Computed values

α-cristobalite SiO2(101) with 4.9 single silanols per nm², C atom (in C8H21N2Sn; bonded to 3 C and Sn) of the adsorbed product of the step O-H* + Sn(tBu)(NMe2)3 → O-Sn(tBu)(NMe2)2* + HNMe2, coverage 0.61 per nm² | PBEsol ΔSCF on r2SCAN+rVV10 geometries (remark: not checked against measurements; the product may have lower forms) | core-level C 1s binding-energy shift (relative to C bonded to 3 C and Sn in gaseous Sn(tBu)(NMe2)3) 0.69 eV
amorphous HfSiO4, reaction Hf-O + CH3OH → Hf-OCH3 + H-O of one molecule with one Hf-O bond, at one 2.02 Å bond picked as typical, with the attacked Hf bonded to 6 O, and the leaving O to 3 Hf at angles of 113° and 147° to the bond | PBE0-D3(BJ) on r2SCAN+rVV10 geometries (remark: a learned potential made the glass) | theoretical zone-center band gap of the bare supercell before adding the molecule 6.71 eV | theoretical Γ-point band gap of the supercell in the pre-reaction complex 6.71 eV
a shorted capacitor of wurtzite Al0.86B0.14N (0001) between Ti(0001) electrodes, 8 cation planes thick, ordered alloy with zigzag chains of the rarer cation, hcp Ti strained to fit the film, single domain | TASK on r2SCAN+rVV10 geometries (remark: the same calculation in HSE06 missed its lab check; an electrode reconstructed; an interface reacted) | electron Schottky barrier height with polarization pointing away from the interface 2.23 eV | electron barrier height for polarization directed toward the interface 2.18 eV | depth of the valence-band maximum below the electrode Fermi level (P away from the interface) 3.52 eV | hole Schottky barrier height with polarization pointing toward the interface 3.56 eV
a-Ni$_{60}$Al$_{15}$N$_{25}$, melt-quenched, begun with parallel moments, atoms at rest, two spin channels in parallel | r2SCAN + Kubo-Greenwood on PBEsol geometries (remark: the same calculation in PBEsol missed its lab check on glasses; spin mixing could raise it; some light atoms bonded to each other; this functional tends to overestimate metals' moments; a learned potential made the glass) | residual dc resistivity 227 μΩ cm
polar orthorhombic (Pca21) ZrO$_{2}$, (101) film at -1% biaxial strain, uniform polarization reversal through the tetragonal structure | PBEsol (remark: the same calculation in r2SCAN+rVV10 missed its lab check; real films switch at far lower fields) | theoretical intrinsic coercivity from the steepest slope of the polarization-reversal path, forward 10.7 MV/cm | intrinsic coercive field from the maximum slope of the switching path, backward 10.7 MV/cm
Si-site V near the boundary between SiO$_{2}$ and polar-face 4H-SiC, 1.3 Å into the 4H-SiC from interface 2, the C face, (000-1), of 4H-SiC against SiO2, at a site bonded to 4 C | HSE06 (remark: one site in one model; one charge is only metastable; includes a wider rearrangement of the stack; not converged with the cell's size) | thermodynamic transition level ε(-1/-2) relative to the 4H-SiC valence band maximum 3.46 eV | E$_{C}$ − ε(-1/-2) of 4H-SiC -0.32 eV | defect level (-1/-2) above E$_{V}$ of a-SiO$_{2}$ 5.82 eV | (-1/-2) charge transition level below the CBM of amorphous SiO$_{2}$ 1.65 eV | thermodynamic transition level ε(-1/-3) relative to the 4H-SiC valence band maximum 3.41 eV | E$_{C}$ − ε(-1/-3) of 4H-SiC -0.27 eV
Pd atom inserted into amorphous NbN, relaxed from the largest voids, mean over sites | r2SCAN (remark: a learned potential made the glass) | net Bader charge on Pd in the relaxed resting position -0.38 e | Bader volume of Pd at its equilibrium site 18.3 Å³ | local magnetic moment of Pd in the relaxed position 0 μB | first-neighbour distance of the Pd atom at its local energy minimum 2.17 angstrom
fluorinated rutile GeO$_{2}$(110) with 5.6 terminal and 5.6 bridging F per nm², etch step *GeF2 + *O + HF(g) + H2O(g) → *GeF2-F + *O-H + H2O(g) (HF splitting its H-F bond over GeF2 and O, with H2O as the proton's relay), at a site with one Ge that starts bonded to O at 1.84, O at 1.84, O at 1.86, O at 1.86, F at 1.92 and F at 1.92 Å, 1.07 nm² cell | r2SCAN+rVV10 (remark: other bonds change too; sensitive to the slab's thickness; the saddle covers only part of the step) | ZPE(TS) − ZPE(adsorbed reactant) 0.00 eV | zero-point vibrational energy (ZPVE) contribution to the transition state energy relative to isolated reactants 0.16 eV
aqueous conversion of [Mn(C2H4NO2)2(H2O)2] (distorted octahedral, sextet, ligand bound by 2 amine N and 2 carboxyl O) to [Mn(C2H4NO2)2(H2O)] (trigonal bipyramidal, sextet, ligand bound by 2 amine N and 2 carboxyl O), balanced by liquid water; ligand, in any protonation state: glycinate | PBE0-D3(BJ)/SMD//B3LYP-D4 with no outer waters (remark: not checked against measurements) | change in standard Gibbs free energy at 25 °C 1.3 kJ mol⁻¹
wurtzite GaN in P6$_{3}$mc, #186, germanium–iron defect pair (Ge$_\text{Ga}$–Fe$_\text{Ga}$), charge 0, spin 2, about C1 symmetry, nucleus: Ge with 4 N at 1.83 to 1.89 Å, part of the defect, 3.22 Å from the atom with the most spin | PBEsol on HSE06 geometries | C$_{Q}$(⁷³Ge) 16.8 MHz | Voronoi spin population of the atom 0.005 electrons
C in Fd-3m, Nb on C's site, charge 0, spin 1/2, about D2d symmetry, nucleus: Nb with 12 C at 1.89 to 2.59 Å, part of the defect and with the most spin | r2SCAN on HSE06 geometries (remark: transition-metal guests' couplings missed their lab check; the orbital term is left out, and may be large; in a test radical the isotropic part was over 25% off the all-electron value) | dipolar ⁹³Nb hyperfine coupling T (A∥ = A$_{iso}$ + 2T) -67.0 MHz
reactant complex of the gas-phase ligand exchange Zr(N(CH3)2)4 + SiH2Cl2 → Zr(N(CH3)2)3Cl + SiH2ClN(CH3)2, singlet | PW6B95-D3(BJ)//ωB97X-D3(BJ) (remark: not checked against measurements) | H(298 K) − ΣH(free reactants, 298 K) -57.2 kJ mol⁻¹
reaction Al(iPr-amd)Cl* → Al(iPr-amd)* + Cl* on Al-terminated NiAl(100), iPr-amd: N,N'-diisopropylacetamidinate | harmonic transition-state theory on rev-vdW-DF2 (remark: this method missed its lab check on barriers) | decadic logarithm of the forward rate coefficient in s⁻¹ at 200 °C 5.1 | decadic logarithm of the forward rate coefficient in s⁻¹ at 300 °C 6.4 | decadic logarithm of the forward rate coefficient in s⁻¹ at 400 °C 7.3 | log10 of the reverse rate coefficient in s⁻¹ per surface site at 300 °C, for unit coverages of the reacting species 6.4
Co/Si-terminated CoSi$_{2}$(110) with one Co atom 1.9 Å below the surface replaced by S | BEEF-vdW on rescaled rev-vdW-DF2 geometries (remark: the same calculation in rev-vdW-DF2 missed its lab check on pure metals; metastable, as the impurity lies over 1 eV lower away from the site) | substitution energy with S referenced to gas-phase H$_{2}$S minus H$_{2}$ and Co to ferromagnetic bulk Co 2.11 eV | E$_{segr}$ from a like site at 3.8 Å depth to this site (negative if exothermic) -0.09 eV
zinc blende GaN with Li on 12.5% of the cation sites and Ti on 25% of the cation sites, stress-free, one quasi-random Ga30Ti12Li6N48 cell | PBEsol (remark: not checked against measurements) | a 4.525 angstrom
Zr in P63/mmc, dissolved Hf | RPBE on r2SCAN geometries (remark: the same calculation in r2SCAN missed its lab check on differences between solutes) | equilibrium activation enthalpy of vacancy-assisted diffusion, with its most stable site as the zero of energy 2.89 eV
tetragonal (P42/nmc) HfO2 with Al on 9.38% of the cation sites and P on 9.38% of the cation sites, stress-free, one quasi-random Hf26Al3P3O64 cell | PBEsol (remark: the same calculation in r2SCAN+rVV10 missed its lab check; the tetragonal cell is distorted, and is tetragonal only on average; the cell is held, and may deform if free; linear only in small fields) | mean static dielectric constant at fixed strain 26.2 | smallest principal component of the clamped static dielectric tensor 22.0 | second-largest principal static permittivity at constant strain 25.3 | largest principal static ε$_{r}$ at constant strain 31.3
sphalerite-type CdTe, iridium-for-cadmium substitution (Ir$_\text{Cd}$) | HSE06 (remark: a charge may not be stable) | most positive thermodynamically stable charge state 2 e
c-BAs, antimony-for-boron substitution (Sb$_\text{B}$), in its lowest form at each charge | r2SCAN (remark: not checked against measurements) | transition level ε(+/2+) measured from the VBM 0.61 eV | pressure coefficient of the (+2/+1) transition level relative to the valence band maximum -1 meV/GPa | rate of change with pressure of E$_{C}$ − E$_{T}$ for the (+2/+1) level -6 meV/GPa
anatase-phase TiO$_{2}$ in which 4 Zn and 8 Sb replace Ti atoms in a cell of 12 formula units, lowest arrangement found, stress-free, space group Cm, the ideal anatase cell's axes a ≤ b | PBEsol on r2SCAN+rVV10 geometries (remark: not checked against measurements) | average BEC of O along a -2.05 e | average Born effective charge of O along the b axis -1.98 e | average c-axis Born charge of oxygen -1.95 e
EtSH adsorbed on β-Si3N4(10-10) with 4.5 NH2 and 4.5 NH per nm², coverage 0.76 per nm², intact | rev-vdW-DF2//r2SCAN+rVV10 (remark: not checked against measurements) | adsorption energy E$_{ads}$ (negative = exothermic) -0.55 eV
Si–O bond cleavage in Si(NH$_{2}$)$_{2}$(OH)-OSiH$_{3}$ (silicon oxynitride cluster model) by H2O in aqueous solution, 3 further explicit waters, in pure water, a second alternative to the lowest path found, associative path | PBE0-D3(BJ)/SMD//B3LYP-D4 (remark: this method missed its lab check) | Gibbs energy of activation at 25 °C taken as the largest increase from the reactants or any preceding minimum 69.8 kJ mol⁻¹
VSi$_{2}$ in P6$_{2}$22, #180, free-standing (0001) nanofilm (thickness 1.48 nm), 7 atomic layers, 300 K, current along [10-10] | RPBE on rescaled r2SCAN geometries (remark: not checked against measurements) | Sharvin conductance per unit width 5.97 G₀/nm | specific ballistic conductance G$_{b}$/A 0.310 ×10¹⁵ S/m² | conductance per unit cross section relative to bulk in the ballistic limit 0.755 | σ/σ$_{bulk}$ in the constant relaxation time approximation with τ = τ$_{bulk}$ 0.786 | relative contribution of the majority spin channel to the total ballistic conductance 44 %
aqueous conversion of [VO$_{2}$(C$_{2}$H$_{4}$O$_{2}$)(H$_{2}$O)$_{3}$]⁺ and C$_{2}$H$_{4}$O$_{2}$ into [VO$_{2}$(C$_{2}$H$_{4}$O$_{2}$)$_{2}$(H$_{2}$O)$_{2}$]⁺ and H$_{2}$O, ligand, in any protonation state: acetate | PBE0-D3(BJ)/SMD//B3LYP-D4 with 12 explicit outer waters (remark: not checked against measurements, and ωB97M-V/SMD's mean absolute error on binding constants is 2.5 log units) | common logarithm of the reaction equilibrium constant at 25 °C -3.2